1. amorphous SiO2 with 4.1 OH per nm², band of the antisymmetric Si-O stretch of O bonded to C and Si (mixed with the O-C stretch of CH3 bonded to O; one mode per cell) at the reacting site after the step O-H* + SiPh(OMe)3 → O-SiPh(OMe)2* + MeOH, 1.5 nm² cell: DFT (PBEsol) (remark: one small patch, and a learned potential made the glass; the product may have lower forms) average length of the bonds undergoing the stretching vibration 1.641 angstrom